Simulation summary

Calculations on the gas-phase dissociation Co(iPr-amd) → Co + iPr-amd (iPr-amd: N,N'-diisopropylacetamidinato) with ωB97M-V//ωB97X-D3(BJ) (remark: not checked against measurements) yield a bond cleavage energy at 0 K of 3.27 eV.
With ωB97M-V//ωB97X-D3(BJ), we obtain for the gas-phase dissociation SiH3(OPh) → SiH2(OPh) + H (remark: not checked against measurements) a bond cleavage energy at 0 K of 3.96 eV.